First-principles data

Formula & Symmetry & Case & Method & Remark & Result \\
\hline
monoclinic ZrCl$_{4}$ & P2/c & ε_[010] = -1.5%, uniaxial & r²SCAN & doubtful & directionally averaged hole effective mass (harmonic mean) 1.819 m_0 \\
monoclinic TiSi$_{2}$O$_{6}$ & C2 & ε_[010] = +1%, uniaxial & r²SCAN & - & directionally averaged hole effective mass (harmonic mean) 2.795 m_0; strain-induced change in total energy 0.037 meV per atom; applied uniaxial stress (σ > 0 for tension) 0.521 GPa \\